Computed values

Compound	Symmetry	Method	Magnetic moment per atom [μ_B/atom]
ordered W0.5Mo0.5SeS	P-6m2, No. 187	r2SCAN+rVV10	0.00